Calculated properties

Within r2SCAN+rVV10, MoF6 adsorbate on a clean bixbyite Y2O3(111) slab (coverage 0.52 per nm², intact) (remark: at best metastable, as a reacted form is lower in r2SCAN+rVV10) is found to have a shortest bond from adsorbate F to surface Y of 2.30 Å, a shortest bond from adsorbate Mo to surface O of 1.81 Å and a largest adsorption-induced change in Mo-F bond length of 0.251 Å.